Computed values

Cu3Si2 (01-15) surface (R-3m, no. 166) by r²SCAN => surface energy σ 0.85 J m-2
Mg2Os4Si5 (Ibam, no. 72), start: r²SCAN by G₀W₀@r2SCAN => G0W0 quasiparticle lifetime of electrons 2 eV above the Fermi level 8.6 fs, G0W0 electron inelastic scattering length at 2 eV 2.7 nm, τ_h at 2 eV (G₀W₀) 7.3 fs, hole IMFP at 2 eV (G0W0) 1.6 nm, G0W0 electron inelastic scattering length at 5 eV 1.2 nm
Li2HfPt2Ag (P4/mmm) by GGA-PBEsol => net magnetic moment μ 0.00 μB/atom
HgZn3Te4 (120) surface (Pmn21, no. 31) by r2SCAN+rVV10 => surface energy σ 0.33 J m-2